First-principles data

(11-20)-oriented rhombohedral Co4Pd2Ni surface (R3m), 5.1 Å thick layer | DFT-r2SCAN | surface formation energy 1.93 J m⁻²
monoclinic Mn2Ni3 (C2/m) | DFT-PBEsol (remark: doubtful) | magnetic moment per atom 0.29 μB per atom
trigonal ordered CdSe0.125Te0.875 (P3m1), Cl on the Se site, 1 in every 4 substituted | MACE-MPA-0 (machine-learned potential) | energy of substitution -0.11 eV
sudovikovite (PtSe2), Na on the Pt site, 1 in every 18 substituted | rVV10 | density of states N(E) averaged over approximately EF ± 0.4 eV 0.296 states/eV per atom
Sr2AgBi (Fm-3m) | MACE-MPA-0 (machine-learned potential) | Voigt–Reuss–Hill shear modulus 13.74 GPa | Young's modulus E in the Hill approximation 34.64 GPa | elastic modulus C11 47.58 GPa | elastic modulus C12 12.38 GPa | elastic modulus C44 11.63 GPa | Poisson's ratio (Voigt–Reuss–Hill average) 0.261
monoclinic Zr2TiSe3Te3 (Cm) | r2SCAN+rVV10 | theoretical energy band gap 0.00 eV
monoclinic Ge2Si9C (Cm), neutral Ge antisite on the Si site (site 1 of 5), 48-atom supercell, referenced to the pure elements | r2SCAN+rVV10 (remark: doubtful: the cell isn't fully relaxed) | defect formation enthalpy ΔHf 0.24 eV
monoclinic GaSe (Cm) | rVV10 | Voigt–Reuss–Hill shear modulus 17.84 GPa | Young's modulus E in the Hill approximation 44.99 GPa | Poisson's ratio (Voigt–Reuss–Hill average) 0.261
Zr4Co7Ge6 (Im-3m), Mn substituting for Zr, 25% Mn | DFT (LDA) | electron spin polarization in an energy window around EF -0.64 % | maximum site-projected spin moment 3.250 μB
(100)-oriented tetragonal BaScAu surface (P4/nmm), 12.0 Å thick layer | DFT-HSE06 | density of states N(E) averaged over approximately EF ± 0.2 eV 0.973 states/eV per atom
CoAu2AgIn (P3m1) | DFT-PBEsol (remark: without LO-TO splitting) | top zone-centre optical mode 217 1/cm
monoclinic Ba4Se2IBr (P2/m), S on the Se site (site 2 of 2), 1 in every 8 substituted | r2SCAN+D3(BJ)-ATM | density of states N(E) averaged over approximately EF ± 0.4 eV 0.430 states/eV per atom
monoclinic In5AlAs2Sb4 (Pm), neutral Sb antisite on the In site (site 3 of 5), 24-atom supercell, referenced to the pure elements | DFT-PBEsol (remark: doubtful) | defect formation enthalpy ΔHf 1.35 eV
(100)-oriented tetragonal IrPtNi2Al4 surface (I4mm), 10.1 Å thick layer | DFT-PBEsol | surface formation energy 1.72 J m⁻²
(11-20)-oriented rhombohedral RuIrNi2Al4 surface (R-3m), 8.3 Å thick layer | DFT-r2SCAN | density of states N(E) averaged over approximately EF ± 0.2 eV 0.432 states/eV per atom
Heusler FeCo2Ge (Fm-3m), Mg substituting for Co, 1 in 16 | DFT-r2SCAN | energy of substitution 1.78 eV
hexagonal CaPd3Au2 (P6/mmm), Pt on the Pd site, dopant: Pt, 5.56% | DFT-PBEsol | density of states N(E) averaged over approximately EF ± 0.4 eV 0.571 states/eV per atom
(11-20)-oriented rhombohedral Ca2NH surface (R-3m), 3.5 Å thick layer | BEEF-vdW | theoretical lowest direct bandgap 1.069 eV
cubic Ba6SnGeO2 (Fm-3m) | AM05 (remark: doubtful: the cell and its end members may not have kept one structure) | mixing energy relative to Ba3SnO and Ba3GeO in the Pm-3m structure 2.514 meV per atom
orthorhombic Ti3AuN (Cmcm), C on the N site, 1 in every 6 substituted | DFT-r2SCAN | density of states N(E) averaged over approximately EF ± 0.4 eV 0.704 states/eV per atom
Sr3Ca3As4P2 (P-62m), neutral P vacancy, 36-atom cell | DFT-PBEsol (remark: doubtful) | net spin magnetic moment per cell 0.251 μB | maximum site-projected spin moment 0.020 μB
(010)-oriented monoclinic InAl3P2As2 surface (Cm), 8.0 Å thick layer | DFT (LDA) | electron affinity χ 4.27 eV
monoclinic VCo4Ni (C2/m) | DFT-r2SCAN (remark: doubtful) | ρ_calc 8.698 g cm⁻³ | mean nearest-neighbour distance 2.444 Å | lattice parameter along the a axis 7.819 Å | lattice constant b 3.557 Å | c 4.966 Å | lattice angle β of the conventional cell 107.3 degrees
rhombohedral Ca4Ag2Ga (R-3m) | r2SCAN+D3(BJ) | theoretical energy band gap 0.00 eV
(010)-oriented monoclinic SnGe4C surface (Cm), 5.7 Å thick layer | DFT-r2SCAN | mean nearest-neighbour distance 2.180 Å | slab thickness between the outermost nuclei 5.036 Å | shortest interatomic distance d_min 1.879 Å
V3W5 (Im-3m), Hf substituting for V, 1 in 12 | DFT-r2SCAN | lattice parameter along the a axis 6.223 Å | ⟨dNN⟩ (dopant site, 8-fold coordination) 2.762 Å | relative change in volume per atom 1.468 %
tetragonal Ba3CaMg4P4H4 (I4mm) | DFT-HSE06 | volume 20.9 Å3/atom
trigonal NpH3 (P-3m1), neutral interstitial N, 48-site supercell | DFT-r2SCAN | density of states N(E) averaged over approximately EF ± 0.4 eV 0.325 states/eV per atom | net spin magnetic moment per cell 0.002 μB | maximum site-projected spin moment 3.633 μB
monoclinic Ni3Si2Ge2 (Cm) | DFT-PBEsol | theoretical energy band gap 0.00 eV
trigonal Ni2CoIn2 (P-3m1) | DFT-r2SCAN | lattice parameter along the a axis 4.125 Å | c 5.380 Å | ρ_calc 8.502 g cm⁻³ | mean nearest-neighbour distance 2.519 Å | mean interatomic distance between cobalt and its 6 nearest neighbouring atoms 2.489 Å
InBiS (C2/m), sheet, 2 layers | HSE06+D3 | ionization energy 5.07 eV
(010)-oriented monoclinic BaSn5Te6 surface (C2/m), 20.4 Å thick layer | sX-LDA | electron affinity χ 4.58 eV